DFT results

Compound  Symmetry  System  Method  Mean nearest-neighbour (NN) spacing [angstrom]  ⟨dNN⟩ (As site, 4-fold coordination) [angstrom]
InAs  P63mc  on the lattice of InSb  DFT (r2SCAN)  2.833  2.839